Computed values

crystal & space group & system & method & remark & result \\
\hline
3R-molybdenum diselenide & - & freestanding sheet, 1-layer-thick film & r²SCAN & - & directional harmonic mean hole mass ⟨1/m$_{h}$*⟩⁻¹ 0.633 m0 \\
rhombohedral aluminum indium oxide AlInO$_{3}$ & #161 & - & LDA & - & directional harmonic mean hole mass ⟨1/m$_{h}$*⟩⁻¹ 2.693 m0; arithmetic mean of the Voigt and Reuss shear moduli 108.2 GPa; Hill Young's modulus E$_{H}$ 273.8 GPa; highest Gamma-point phonon wavenumber of the calculated cell 694.5 cm-1; formation energy referenced to the R-3c phases of In$_{2}$O$_{3}$ and Al$_{2}$O$_{3}$ 40.47 meV/atom; Hill-averaged Poisson ratio 0.265 \\
tetragonal BaCaH$_{4}$Ge$_{2}$O$_{8}$ & #82 & - & WC & doubtful & directional harmonic mean hole mass ⟨1/m$_{h}$*⟩⁻¹ 3.352 m0 \\
monoclinic ordered Hf$_{0.5}$Zr$_{0.5}$S$_{2}$ & #11 & freestanding sheet, 1-layer-thick film & vdW-DF & - & directional harmonic mean hole mass ⟨1/m$_{h}$*⟩⁻¹ 0.262 m0 \\
monoclinic ordered K$_{2}$Se$_{2.5}$S$_{0.5}$ & #8 & - & PBE+D4 & - & directional harmonic mean hole mass ⟨1/m$_{h}$*⟩⁻¹ 1.673 m0 \\
SnSiGeO6 & P1 & - & r²SCAN & - & directional harmonic mean hole mass ⟨1/m$_{h}$*⟩⁻¹ 3.750 m0; arithmetic mean of the Voigt and Reuss shear moduli 20.12 GPa; Hill Young's modulus E$_{H}$ 50.23 GPa; highest Gamma-point phonon wavenumber of the calculated cell 1016 cm-1; formation energy referenced to the C2 phases of SnGe$_{2}$O$_{6}$ and SnSi$_{2}$O$_{6}$ 4.214 meV/atom; Hill-averaged Poisson ratio 0.248 \\
Sb2Te3 & - & sheet & PBE+D3 & doubtful & directional harmonic mean hole mass ⟨1/m$_{h}$*⟩⁻¹ 1.267 m0 \\
trigonal Ba$_{2}$SrHfTi$_{2}$O$_{9}$ & #156 & - & WC & doubtful & directional harmonic mean hole mass ⟨1/m$_{h}$*⟩⁻¹ 1.138 m0 \\